Calculated properties

Task: estimate the DFT (PBEsol) result for BaSrZrPbO6 (F-43m).
Answer: electron band mass 0.37 m0

Q: What does DFT (PBEsol) give for monoclinic In₂Ga₃AlAs₅P (No. 8)?
A: The electron band mass is 0.04 m0.